## hafnon (hafnium(IV) silicate), P at the Si position complexed with P at the Si position (P_Si–P_Si), charge 0, C1 symmetry
HSE06 at r2SCAN's lattice results
remark: the structure may be metastable in r2SCAN
mean distance from P to 4 O neighbours (for the defect's P with the shorter distance to its nearest O): 1.538 Å
mean distance from P to 3 O neighbours (for the defect's P with the longer distance to its nearest O): 1.580 Å